Computed values

RPBE on r2SCAN geometries gives one impact of a neutral 50 eV Ar atom on clean Si(100)-p(2×2) with buckled dimers (incident along the normal, aimed at a point 0.1 Å from the middle of the widest gap between the top atoms, on a line that passes 2.00 Å from Si 1.4 Å below the top and 0.10 Å from Si 2.7 Å below the top, slab at 0 K, at the moment of the greatest force on the projectile) (remark: not checked against measurements; one trajectory, not a mean) a potential energy (relative to the slab at rest and the projectile far away) of 24.68 eV.